Simulation summary

With r2SCAN+rVV10 on r2SCAN geometries, we obtain for one impact of a neutral 25 eV H atom on rearranged form of amorphous SiO2 with F (incident along the normal, on a line that passes 0.56 Å from F 1.4 Å below the top and 0.92 Å from Si 2.3 Å below the top, slab at 0 K, at the moment of the greatest force on the projectile) (remark: not checked against measurements; one trajectory, not a mean; a learned potential made the glass) a potential energy U, with U = 0 for the slab at rest and the projectile infinitely far away of 20.16 eV.
Calculations on an ordered monolayer of the carboxylic acid C13H23F3O2 (R-COOH → RCOO* + ½ H2, R = 12,12,12-trifluorododecyl) on clean TiN(100) (2-molecule cell, 3.2 molecules/nm²) with rev-vdW-DF2 (remark: not checked against measurements) yield a per-molecule reaction energy ΔEr (from the uncoated surface and gaseous reactant, ΔEr < 0 favorable) of -3.14 eV, a reaction energy per unit area relative to the uncoated surface and gas-phase molecules (negative = favorable) of -10.0 eV/nm² and a work function of the bare surface of 3.18 eV.
With DD-r2SCAN, we obtain for a N substitutional on O in HfZrO4 (No. 7) (Hf2Zr2-coordinated O site (⟨d⟩ 2.19 Å), then after e⁻ capture a Hf2Zr2-coordinated O site (⟨d⟩ 2.19 Å), net magnetization 0 μB at charge +5, 1 μB at charge +4, charge +4 in a metastable form) (remark: it has rearranged away from the named sites; one charge is never the lowest (negative U); an unsure charge correction; a lower structure may be missing; such values missed their lab check) a classical (Franck-Condon) emission energy for radiative electron capture at charge +5 of 0.82 eV and an E_opt (vertical), electron photoionization to the conduction band from charge +4 of 3.51 eV.
With PBE0-D3(BJ), we obtain for the gas-phase reaction CH3CH2NCH2 → CH2NCH2 + CH3 (remark: not checked against measurements) a 298 K enthalpy of reaction of 310.7 kJ/mol and a ΔS at 298 K and 1 bar of 153 J/(mol K).
Calculations on SiCl4(ads) on NbSi2(10-12) (Si-term., 3.9 CH3O/nm² preadsorbed) (surface cell area 1.53 nm²) with r2SCAN+rVV10//rev-vdW-DF2 (remark: the same calculation in rev-vdW-DF2 missed its lab check on clean surfaces) yield a ΔE_ads (negative for stable adsorption) of -0.42 eV and an adsorption energy difference from the bare surface (positive if weaker) of -0.01 eV.
Calculations on erbium-doped HfO2 in the polar Pca2_1 phase, Er on 6.25% of cation sites with compensating V_O on 1.56% of O sites (in-plane lattice fixed to the polar phase's (001) plane at 0% biaxial strain, most stable orientation of this phase, one Hf30Er2O63 special quasirandom structure) with DFT-PBEsol (remark: not checked against measurements) yield a pseudocubic lattice parameter, shortest axis of 5.032 angstrom, an intermediate axis length of the pseudocubic unit cell of 5.070 angstrom and a long-axis lattice parameter of the pseudocubic cell of 5.240 angstrom.
Calculations on the reaction CH3CH2OH* → CH2CH2OH* + H* on Ir(111) precovered with 2.9 PF3 per nm² (1.03 nm² cell) with rev-vdW-DF2 (remark: this method missed its lab check on clean surfaces' barriers; any barrier to entering the layer is left out) yield an ETS relative to the gas-phase reactant of -0.20 eV.
Calculations on an O atom (bonded to 3 In and 1 Ga; 3.86 Å from the defect) at interstitial H (charge -1; as a hydroxyl; nearest metals Ga at 2.4 Å, In at 2.6 Å, Ga at 2.7 Å, Ga at 2.8 Å and Ga at 3.1 Å) in non-crystalline In-Ga oxide of metal composition In:Ga = 1:2 with DFT-r2SCAN (remark: such values missed their lab check; a learned potential made the glass; metals trap two of the electrons, and in HSE06 such forms are almost never as stable as charge +1; includes a lasting rearrangement of the glass) yield a ¹⁷O QCC (C_Q) of 3.25 MHz and a quadrupolar asymmetry parameter ηQ of 0.39.
With PBEsol on HSE06 geometries, we obtain for a Zn substitutional on B in c-BN (charge 0, spin 1/2, about C3v symmetry, nucleus: B with 4 N at 1.50 to 1.58 Å, 3.19 Å from the atom with the most spin, mean of 6 alike) a ¹¹B isotropic HFCC of -1.53 MHz, an axial part b of the boron-11 hyperfine tensor (where A∥ = a + 2b) of 0.29 MHz and a Voronoi atomic spin population ρ of 0.000 electrons.
With RPBE, we obtain for a single Ag adatom on bare C54-TiSi2(001) (any adsorbate–surface reaction included) (remark: the same calculation in r2SCAN+rVV10 missed its lab check; may include a change of the surface itself; it reacts with the surface, and a lower structure may well be missing; the thin slab distorts; the surface is metastable, as it has a lower form) an adatom binding energy Eb, free-atom reference (positive = bound) of 2.02 eV.
Calculations on interstitial O near the interfaces of HfO2 on an interfacial SiO2 layer on Si(110) (4.0 Å into the amorphous HfO2 from interface 3, the second interface of SiO2 with HfO2, bonded to 2 Hf + 1 O at charge 0, bonded to 3 Hf at charge -2) with DFT-HSE06 (remark: one site in one model; the defect moves or rebonds away from this site; its depth differs with its charge) yield a net spin moment, q = -2 of 0.00 Bohr magnetons, a shortest bond length of the O atom, to Hf, charge state -2 of 2.030 angstrom and a q_IAO(O), charge state -2 of -0.80 e.
With DFT-HSE06, we obtain for P on N's site next to interstitial H in wurtzite GaN (P63mc) (net spin 1 μB at charge 0 and 0 μB at charge -1, in a metastable form at charge 0) (remark: one charge is never the lowest (negative U); such barriers missed their lab check, and real ones can be far lower) a height of the crossing point above the initial-state minimum in the configuration coordinate diagram, electron capture at q = 0 of 0.06 eV and a Marcus barrier height for electron trapping at the defect with charge 0 of 0.15 eV.
With PBE0-D3(BJ)/SMD//B3LYP-D4, we obtain for the aqueous cleavage of the Ge-H bond of Ge(SiH3)3-H (a cluster model of SiGe) by F⁻ with NH4⁺ (3 further explicit waters, etchant at 1 mol/L, its parts already together, direct path with no adduct) (remark: this method missed its lab check; the change with temperature is unreliable; ωB97M-V's barriers for Ge and SiGe are far above those from measured etch rates) a log10 of the Eyring rate constant per bond (s⁻¹) at 80 °C and 1 M preassociated etchant of -10.4.
With r2SCAN molecular dynamics, we obtain for a recoiling Si atom in Si2N2O (sinoite structure, axes c < b < a, bonded to 3 N and 1 O, 200-atom cell at 0 K, kicked about 3° off [100], 59° from pointing at a bonded neighbour, on a line that passes 1.5 Å from the N atom 0.9 Å ahead, one trajectory after a recoil of 51.4 eV) an excess potential energy over the defect-free crystal at t = 36.26 fs of 31.73 eV, an excess potential energy over the defect-free crystal at t = 55.27 fs of 36.07 eV, an excess potential energy over the defect-free crystal at t = 83.15 fs of 39.05 eV, an excess potential energy over the defect-free crystal at t = 123.01 fs of 34.59 eV, an excess potential energy over the defect-free crystal at t = 184.8 fs of 31.11 eV and an excess potential energy over the defect-free crystal at t = 276.53 fs of 27.94 eV.
Calculations on the ligand transfer F* + AlCl2(CH3) → Cl* + AlFCl(CH3), which hands Cl to a top Zr atom (originally bonded to 6 F) on (-111) face of β-ZrF4 (1.80 nm² surface cell) with rev-vdW-DF2//r2SCAN+rVV10 (remark: not checked against measurements) yield a binding energy of the reactant on the surface before reaction (negative if bound) of -1.31 eV, an overall reaction energy, separated reactants to separated products of 0.03 eV, an energy change from the separated reactants to the products as adsorbed, desorption not included of -1.08 eV and an E_des(product) of 1.11 eV.
With B3LYP-D4/C-PCM, we obtain for the third transition state in the aqueous cleavage of the Si-Sb bond of SiH2(OH)-SbH2 (a cluster model of antimony-doped silicon) by HF2⁻ with NH4⁺ (3 further explicit waters, etchant at 1 mol/L, its parts already together, associative path; at this point: H transfer) a silicon–antimony separation along the bond to the leaving group of 4.945 angstrom and an absolute value of the imaginary frequency of 996 1/cm.